First-principles data

[r2SCAN meta-GGA] hexagonal CaAlAsO [P6_3mc, No. 186], T = 300 K: a-axis phonon thermal conductivity κph = 11 W/(m K), phonon thermal conductivity along b = 11 W/(m K), lattice thermal conductivity along the c axis = 6.6 W/(m K)